Computed values

DFT (PBEsol) gives La4Al2N3 (P-3m1, No. 164) a rigidity modulus of 32 GPa and an E-modulus of 84 GPa. r2SCAN meta-GGA gives Mn4Co4Ni4GeSi3 (P4mm, No. 99) a rigidity modulus of 89 GPa and an E-modulus of 234 GPa.